Calculated properties

P-site Se in 2-manganese tetraphosphide in P-1 (Wyckoff site 2i, x = 0.3, y = 0.65, z = 0.42) was studied in r²SCAN with HSE06 band edges (remark: further charges may be stable), where its unpaired electrons (charge +1) equals 0.00 and its unpaired electrons (charge 0) equals 1.
a VZnSF5(100) slab in P-1 (terminated by a half-occupied layer of F, with F and F beneath) was studied in r2SCAN, where its work function equals 6.57 eV.
A defect pair of O-site N and La-site Sr in hexagonal lanthanum(III) oxide in P-3m1 was studied in PBE0 (remark: the host may rearrange around N_O–Sr_La(+2); the host may rearrange around N_O(+3); N_O(+3) may not be converged), where its binding energy (positive if they attract) (N_O(+3) + Sr_La(-1) → N_O–Sr_La(+2)) equals 0.75 eV.
O on N's site in β-Si3N4 in P63/m (site 2c at 1/3 2/3 0.25) was studied in HSE06, where its transition level above valence band (+1/-1) equals 3.97 eV and its transition level below conduction band (+1/-1) equals 1.80 eV.
Pt3CuO8 in R-3m was studied in r²SCAN+rVV10, where its exfoliation energy equals 26.3 meV/Å², its exfoliation energy equals 72 meV/atom, its exfoliation energy from a better stacking equals 27.8 meV/Å² and its layer work function equals 7.50 eV.
Within r²SCAN+U+rVV10, the (100) face of cesium hexachlorotitanate(III) in C2/c (terminated by a half-occupied layer of TiCl2, with Cl beneath) is found to have a moment within spheres of topmost atoms (Ti) of 0.79 μB.
Within PBE0, Al on Hf's site next to Sr on Hf's site in monoclinic HfO2 in P21/c is found to have a binding energy (positive if they attract) (Al_Hf(-1) + Sr_Hf(-2) → Al_Hf–Sr_Hf(-3)) of 0.20 eV.
Within r2SCAN, an orthorhombic strontium plumbate(001) slab (terminated by 2 O, with O beneath) is found to have an outer atoms move out from slab middle (O) of -0.26 Å.
Vacancy-mediated Al self-diffusion in Al2Au2Pr in P4/nmm (path: the easiest) was studied in r²SCAN on a learned potential's paths, where its migration barrier equals 1.84 eV.
The (201) surface of Sr3La4O9 in Cc (ending in La over 2 O and LaO, from the bulk band edges) was studied in r2SCAN, where its ionization potential equals 3.89 eV.
Within r2SCAN, a TaPbS2(10-10) slab in P63/mmc (Ta-terminated, with Pb2S4 beneath) is found to have a surface energy of 0.99 J/m².
Si on Ga's site in wurtzite GaAs in P63mc was studied in r²SCAN with HSE06 band edges, where its transition level above valence band (+1/0) equals 1.34 eV and its transition level below conduction band (+1/0) equals 0.01 eV. Measurements on GaAs (F-43m) find a defect level below the conduction band of 0.006 eV (for Si, simple donor). Measurements on GaAs (zincblende, F-43m) find a defect level below the conduction band of 0.0058 eV (for Si, donor, Ga site).